Within ωB97X-D3(BJ), gaseous Ru(acac)2(CO)⁻ (doublet, anion of: bis(acetylacetonato)(carbonyl)ruthenium) is found to have a widest O–Ru–O angle of 173 degrees.